DFT (PBE) run on Pb2ScNbO6 (space group P4/mmm), on the lattice of Ba2ScNbO6 (remark: doubtful) finished: conduction-band effective mass = 0.46 m_0
DFT-LDA run on WCu4O4 (space group I4/mmm) (remark: doubtful: the gap is so narrow that the bands may be inverted) finished: conduction-band effective mass = 2.25 m_0